Calculated properties

We ran r2SCAN meta-GGA on CdZnTe2 (001) covered by Nb and found that its interfacial energy γ is 0.57 J/m2.
When crystalline TaTiC2 on amorphous HfO2 with 4.5 O/nm² between them is calculated with r²SCAN with HSE06 band edges (remark: a learned potential made the glass; doubtful), the p-type Schottky barrier is 4.267 eV.
We ran r²SCAN+rVV10 on a two-layer TaPd2Te2 slab (remark: this method failed a lab check: work of separation) and found that its work of separation is 0.369 J/m2.
When rhombohedral KHoS2 (10-14) on a hexagonal InN (10-10) substrate is calculated with r²SCAN+rVV10, the work of separation is 0.92 J/m2, the shortest nearest-neighbour distance across the interface is 2.32 Å and the interface dipole barrier is -0.73 eV.